Simulation summary

At the hybrid DFT (HSE06) level, an aluminum-for-rhodium substitution in L12 TaRh3 (doped with 8.33% aluminum) shows a density of states N(E) averaged over approximately E_F ± 0.4 eV of 0.318 states/eV per atom.
According to DFT (PBEsol), the (010) surface of La2ZnRhO6 (P21/c) (5.7 Å film) has an E_surf of 1.25 J/m^2.
At the rev-vdW-DF2 level, Hf3NbS8 (P-3m1, No. 164) shows a density of states N(E) averaged over approximately E_F ± 0.4 eV of 0.227 states/eV per atom.
At the MEAM (force field) level, Pt3Al2 (P63/mmc, No. 194) shows a softest optical mode frequency at q = 0 (negative if unstable) of 44.78 1/cm.
According to DFT (r2SCAN), PtNi2B (Cmcm, No. 63) has a formation enthalpy of -0.24 eV atom⁻¹.
According to DFT (PBEsol), the (11-20) facet of PtCu2 (P-3m1, No. 164) (5.3 Å thick) has a work function Φ of 4.83 eV.
At the DFT (PBEsol) level, neutral argon at an interstitial site in Ag14InSn (P4/mmm, No. 123) (supercell size: 32 atoms, reference: pure elements) shows an energy of formation of 6.72 eV.
At the r2SCAN+D4 level, a neutral vacancy on the francium sublattice in Fr2AgInCl6 (Fm-3m, No. 225) (40-site supercell) (remark: doubtful) shows a net spin magnetisation per cell of 1 μB.
According to DFT (PBEsol), the (100) surface of Be2SnSiP4 (I-4) (10.5 Å film) has a work function Φ of 4.94 eV.
According to DFT (PBEsol), BaMgAg2In (I-4m2) has a density of states N(E) averaged over approximately E_F ± 0.4 eV of 0.574 states/eV per atom.
At the HSEsol level, the (11-20) facet of Ru2Co3Ni (P3m1, No. 156) (7.8 Å thick) (remark: doubtful) shows a work function Φ of 4.34 eV.
At the HSEsol level, the (110) surface of Fr2ScInCl6 (Fm-3m) (7.7 Å film) shows a calculated bandgap of 4.60 eV.